DFT (PBEsol) predicts that the (001) surface of cubic ZrOS (5.7 Å thick layer) has a γ_surf of 1.30 J m-2. DFT (PBE) gives the (100) surface of Ga4AlBi5 [Imm2] (9.0 Å film) an IP of 4.04 eV. DFT (PBEsol) gives the (010) surface of marcasite-type RuTe2 [Pnnm, #58] (6.4 Å thick layer) an E_vac − E_CBM of 4.69 eV. DFT (PBE) predicts that the (001) surface of MoCo2B4 [Immm] (6.2 Å film) has a γ_surf of 2.40 J m-2. DFT (PBEsol) predicts that a boron-for-carbon substitution (B_C) (next to 3 Hf, 1 Nb and 2 Ta) in Hf2TaNbC4 (hafnium tantalum niobium carbide) [P2/m, #10] (doped with 6.25% boron) (remark: doubtful: the k-mesh, or the interpolation on it, may be too coarse) has a N(E) within ~0.4 eV of E_F of 0.287 states/eV per atom. SCAN gives a manganese-for-ruthenium substitution (Mn_Ru) (site 3 of 4) in Ru4Ir intermetallic [P-3m1, #164] (doped with 12.5% manganese) a N(E) within ~0.4 eV of E_F of 0.849 states/eV per atom. DFT (PBE) predicts that the (110) surface of NbNO [I41md, #109] (5.6 Å thick layer) has an IP of 6.37 eV. DFT-LDA gives a phosphorus-for-arsenic substitution (P_As) in Ga4As3N [P-43m, #215] (substitution level 1/12) (remark: doubtful: it includes the strain energy of another functional's geometry) an energy of substitution of -0.27 eV. DFT (PBE) predicts that Ga4P2NAs [Ima2, #46] (remark: doubtful: it includes the strain energy of another functional's geometry) has a formation energy of -0.25 eV atom⁻¹. HSE06@PBE gives the (11-20) surface of InGaAlP3 [P3m1] (4.0 Å film) an IP of 6.17 eV. r2SCAN+rVV10 gives a two-dimensional crystal of BiSbTe3 [C2/m, #12] (1 layer thick) a calculated smallest valence-to-conduction band gap at the same k-point of 1.205 eV. rev-vdW-DF2 gives GeGa2Te4 [R3m, #160] a formation energy of -0.17 eV atom⁻¹. DFT (PBEsol) predicts that the (010) surface of GeSiO4 [Cmmm, #65] (15.3 Å thick layer) has an IP of 7.71 eV. DFT-LDA predicts that the (110) surface of CoNi2Si6 [Immm] (9.3 Å film) (remark: doubtful: it includes the strain energy of another functional's geometry) has a γ_surf of 1.50 J m-2. HSE06 hybrid DFT gives a nickel-for-titanium substitution (Ni_Ti) in orthorhombic perovskite BaTiO3 (biaxial ε_∥ = +1% on (001), 16.7% Ni) a calculated HOMO-LUMO gap of 1.573 eV. DFT (PBEsol) predicts that the (111) surface of Cu3Pt [Pm-3m] (8.5 Å film) has a N(E) within ~0.2 eV of E_F of 0.379 states/eV per atom. DFT-LDA predicts that a two-dimensional crystal of Mg4I3Br5 has an E_vac − E_CBM of 2.70 eV. r2SCAN meta-GGA predicts that TiNbB2 (titanium niobium boride) [Amm2, #38] has a cell parameter a of 3.094 angstrom, a cell parameter along the b axis of 3.288 angstrom and a unit-cell parameter c of 8.646 angstrom. HSE06 hybrid DFT gives the (11-20) surface of ZnHgSeTe [R3m] (4.3 Å film) a calculated VBM–CBM gap of 2.59 eV. MACE-MPA-0 (machine-learned potential) gives HfTiO4 (hafnium titanium oxide) [C2/m, #12] a cell volume per atom of 13.6 Å³ per atom. DFT (PBEsol) predicts that the (010) surface of Pd2GeSi [P21/m] (3.5 Å film) has a γ_surf of 1.29 J m-2. DFT (PBE) predicts that the (11-20) surface of PdNi intermetallic [R-3m, #166] (6.7 Å thick layer) has a net spin moment of 0.54 μ_B/atom. DFT (PBEsol) gives the (010) surface of NaCdSb [Pnma] (7.1 Å film) a γ_surf of 0.44 J m-2. DFT (PBE) gives a carbon-for-germanium substitution (C_Ge) (site 2 of 2) in GeSi5 [P3m1, #156] (substitution level 1/6) a calculated largest energy gap near the Fermi level of 0.480 eV and a calculated HOMO-LUMO gap of 0.480 eV. PET-OMat-S (machine-learned potential) gives the (100) surface of WNb intermetallic [Cmmm, #65] (9.6 Å thick layer) a γ_surf of 3.06 J m-2. LAK predicts that an indium-for-magnesium substitution (In_Mg) in MgB2TiO6 [R-3, #148] (substitution level 1/4) (remark: doubtful: it includes the strain energy of another functional's geometry) has an energy of substitution of 3.41 eV. SevenNet-l3i5 (machine-learned potential) predicts that CsTiI3 (cesium titanium iodide) [Pm-3m, #221] has a bulk modulus B of 19 GPa. DFT (PBE) predicts that YScInN3 (yttrium scandium indium nitride) [P3m1, #156] has a calculated largest energy gap near the Fermi level of 1.137 eV and a calculated HOMO-LUMO gap of 1.137 eV. DFT (PBE) predicts that the (100) surface of NaZnSb [P4/nmm] (6.7 Å film) has a γ_surf of 0.37 J m-2. revPBE+D3(BJ) gives a two-dimensional crystal of 6R-PbI2 (layer count 3) an electron effective mass of 0.27 m₀. DFT (PBEsol) gives a neutral Sb-on-P antisite in In4PAs2Sb [Pmm2] (32-atom cell) a mean radial shift ⟨Δr⟩ of the defect's first neighbours (negative if inward) of 0.196 angstrom and a max. displacement of host atoms of 0.200 angstrom. PBE+D3(BJ) gives a sheet of VSn2S2Se4 [C2/m] (2 layers) (remark: doubtful: the cells may differ in a second way, such as a distortion that only some of them made, so their differences needn't come from the stated change) a net spin moment of 0.10 μ_B/atom.